Computed values

crystal  space group  system  functional  remark  surface energy [J/m2]
tetragonal Ba$_2$Ag(101) slab  I4/mmm  11.7 Å thick layer  PBEsol+D3(BJ)  doubtful: it includes the strain energy of another functional's geometry  0.72